DFT results

We ran HSEsol on InGa4PAs4 [R3m] and found that its calculated Eg (direct) is 0.936 eV and its reciprocal of the direction-averaged inverse hole effective mass is 0.179 mₑ.